First-principles data

Within r²SCAN ΔSCF on r²SCAN+rVV10 geometries, a surface Hf atom (bonded to 5 O and F, and to N of the adsorbate; 3.4 Å below the adsorbate-free surface's top heavy atom) beside intact adsorbed NF3 on amorphous HfO₂ surface at a coverage of 6.7 F atoms per nm² (0.84 nm⁻² coverage) (remark: its lab check passed, but had no case like this; one small patch, and a learned potential made the glass; the surface is metastable, as it has a lower form; its calibration, in a metal, may not carry over; at best metastable, as a reacted form is lower; less sure for a transition metal in a compound) is found to have a Hf 4f7/2 BE (vs. E_vac of the adsorbate-free surface, one-point calibration to experiment) of 22.57 eV.